First-principles data

compound; symmetry; case; theory; d_min(Ru–Ru) [angstrom]; shortest Ru–N distance [angstrom]; shortest Ru–Ta distance [angstrom]; d_min(N–N) [angstrom]; shortest N–Ta distance [angstrom]; d_min(Ta–Ta) [angstrom]
tantalum heminitride (Ta2N); P-3m1, No. 164; randomly distributed substitutional Ru on Ta sites, concentration 5% on the tantalum sublattice, 3.0 per 100 sites overall; PBEsol; 2.76; 2.14; 2.47; 2.94; 2.06; 2.86